First-principles data

Q: What does MACE-MPA-0 (machine-learned potential) give for W2Ni (Cmmm) (remark: without LO-TO splitting)?
A: The highest Γ-point phonon frequency is 197 cm^-1.

Task: estimate the HSE result for GaAlSSe<sub>2</sub> (Cc, monoclinic) (-3% (001) biaxial strain) (remark: without LO-TO splitting).
Answer: highest Γ-point phonon frequency 495 cm^-1

Q: What does GGA-PBEsol give for W<sub>8</sub>NbMo (P-1, triclinic) (-1.5% (001) biaxial strain) (remark: without LO-TO splitting)?
A: The highest Γ-point phonon frequency is 275 cm^-1.

Task: estimate the GGA-PBEsol result for NbAuAl<sub>2</sub> (P4/mmm, tetragonal) (+1% (100) biaxial strain) (remark: without LO-TO splitting).
Answer: highest Γ-point phonon frequency 327 cm^-1

Task: estimate the r²SCAN result for CdSnPAs (I2<sub>1</sub>2<sub>1</sub>2<sub>1</sub>, orthorhombic) (-2% (100) biaxial strain) (remark: without LO-TO splitting).
Answer: highest Γ-point phonon frequency 332 cm^-1

Q: What does HISS give for rock-salt ScP (Fm-3m) (remark: without LO-TO splitting)?
A: The highest Γ-point phonon frequency is 304 cm^-1.

Task: estimate the rVV10 result for hafnium molybdate (P-3m1, trigonal) (-2.4% (0001) biaxial strain) (remark: without LO-TO splitting).
Answer: highest Γ-point phonon frequency 1002 cm^-1

Q: What does r²SCAN give for Pt<sub>3</sub>Ni<sub>2</sub> (C2/m, monoclinic) (remark: without LO-TO splitting)?
A: The highest Γ-point phonon frequency is 215 cm^-1.

Q: What does GGA-PBEsol give for InGaSTe<sub>2</sub> (Cc, monoclinic) (-1.5% (001) biaxial strain) (remark: without LO-TO splitting)?
A: The highest Γ-point phonon frequency is 361 cm^-1.

Task: estimate the rev-vdW-DF2 result for AuGaSTe (I212121) (remark: without LO-TO splitting).
Answer: highest Γ-point phonon frequency 287 cm^-1

Q: What does PET-MAD-S 1.6 (machine-learned potential) give for BaSrZn2SiSn (P3m1) (remark: without LO-TO splitting)?
A: The highest Γ-point phonon frequency is 225 cm^-1.

Q: What does HSE give for PtPdSi (P4/nmm, tetragonal) (remark: without LO-TO splitting)?
A: The highest Γ-point phonon frequency is 479 cm^-1.

Q: What does HSE give for MgTiIrRh (F-43m, cubic) (remark: without LO-TO splitting)?
A: The highest Γ-point phonon frequency is 350 cm^-1.

Task: estimate the HSE result for Ca<sub>5</sub>VO<sub>6</sub> (C2/m, monoclinic) (+1% axial strain in the [010] direction) (remark: not the ground state; without LO-TO splitting).
Answer: highest Γ-point phonon frequency 493 cm^-1

Q: What does r2SCAN+rVV10 give for germanium diselenide (P6<sub>3</sub>mc, hexagonal) ((0001) in-plane biaxial strain of -4.5%, no out-of-plane cell relaxation) (remark: without LO-TO splitting)?
A: The highest Γ-point phonon frequency is 311 cm^-1.

Q: What does MACE-MPA-0 (machine-learned potential) give for CsAgS (P-6m2) (remark: without LO-TO splitting)?
A: The highest Γ-point phonon frequency is 151 cm^-1.